DFT results

[collision-limit rate theory on ωB97M-V//ωB97X-D3(BJ)] gas-phase protolysis Cu(acac)2 + H2O2 → Cu(acac)(OOH) + Hacac, Hacac: acetylacetone (enol), acac: acetylacetonate (remark: this method missed its lab check on rates; no saddle was found, and the real rate may be far lower): log10 of an upper bound on the reaction probability per collision (100 °C, high-pressure limit) = -9.1, log10 of an upper bound on the reaction probability per collision (200 °C, high-pressure limit) = -6.8, log10 of an upper bound on the reaction probability per collision (300 °C, high-pressure limit) = -5.3, log10 of an upper bound on the reaction probability per collision (400 °C, high-pressure limit) = -4.2
[collision-limit rate theory on ωB97M-V//ωB97X-D3(BJ)] gas-phase ligand exchange Al(CH3CH(CH3)O)(CH3)2 + Zn(C2H5)2 → Al(CH3CH(CH3)O)(C2H5)(CH3) + Zn(C2H5)(CH3) (remark: not checked against measurements; no saddle was found, and the real rate may be far lower): log10 of an upper bound on the reaction probability per collision (100 °C, high-pressure limit) = -0.3, log10 of an upper bound on the reaction probability per collision (200 °C, high-pressure limit) = -0.4, log10 of an upper bound on the reaction probability per collision (300 °C, high-pressure limit) = -0.4, log10 of an upper bound on the reaction probability per collision (400 °C, high-pressure limit) = -0.4
[collision-limit rate theory on ωB97M-V//ωB97X-D3(BJ)] exchange reaction AlHCl₂(g) + BH₃(g) → AlH₂Cl(g) + BH₂Cl(g) (remark: not checked against measurements; no saddle was found, and the real rate may be far lower; the pair may be trapped as a complex): log10 of an upper bound on the reaction probability per collision (100 °C, high-pressure limit) = -7.7, log10 of an upper bound on the reaction probability per collision (200 °C, high-pressure limit) = -6.0, log10 of an upper bound on the reaction probability per collision (300 °C, high-pressure limit) = -4.9, log10 of an upper bound on the reaction probability per collision (400 °C, high-pressure limit) = -4.1
[collision-limit rate theory on ωB97M-V//ωB97X-D3(BJ)] exchange reaction TaHF₄(g) + AlH₃(g) → TaH₂F₃(g) + AlH₂F(g) (remark: not checked against measurements; no saddle was found, and the real rate may be far lower; the pair may be trapped as a complex): log10 of an upper bound on the reaction probability per collision (100 °C, high-pressure limit) = -0.1, log10 of an upper bound on the reaction probability per collision (200 °C, high-pressure limit) = -0.1, log10 of an upper bound on the reaction probability per collision (300 °C, high-pressure limit) = -0.1, log10 of an upper bound on the reaction probability per collision (400 °C, high-pressure limit) = -0.1
[collision-limit rate theory on ωB97M-V//ωB97X-D3(BJ)] exchange reaction TaH₃Cl₂(g) + AlH₃(g) → TaH₄Cl(g) + AlH₂Cl(g) (remark: not checked against measurements; no saddle was found, and the real rate may be far lower; the pair may be trapped as a complex): log10 of an upper bound on the reaction probability per collision (100 °C, high-pressure limit) = -4.7, log10 of an upper bound on the reaction probability per collision (200 °C, high-pressure limit) = -3.5, log10 of an upper bound on the reaction probability per collision (300 °C, high-pressure limit) = -2.7, log10 of an upper bound on the reaction probability per collision (400 °C, high-pressure limit) = -2.1